a 4-layer stack of GaS in AbbA BccB CbbC BccB stacking, sites lettered from the bottom, anions in capitals
functional: optB86b-vdW
remark: not checked against measurements
difference in mean electrostatic potential at the atomic sites (layer 2 minus layer 1, counted from the bottom): -8.8 mV
difference in mean electrostatic potential at the atomic sites (layer 3 minus layer 2, counted from the bottom): -0.5 mV
difference in mean electrostatic potential at the atomic sites (layer 4 minus layer 3, counted from the bottom): -7.1 mV

a 6-layer stack of MoS2 in AbA BcB AbA CaC AbA BcB stacking, sites lettered from the bottom, anions in capitals
functional: HSE06 on r2SCAN+rVV10 geometries
remark: not checked against measurements
difference in mean electrostatic potential at the atomic sites (layer 2 minus layer 1, counted from the bottom): -42.3 mV
difference in mean electrostatic potential at the atomic sites (layer 3 minus layer 2, counted from the bottom): 50.7 mV
difference in mean electrostatic potential at the atomic sites (layer 4 minus layer 3, counted from the bottom): 50.9 mV
difference in mean electrostatic potential at the atomic sites (layer 5 minus layer 4, counted from the bottom): -50.9 mV
difference in mean electrostatic potential at the atomic sites (layer 6 minus layer 5, counted from the bottom): -56.7 mV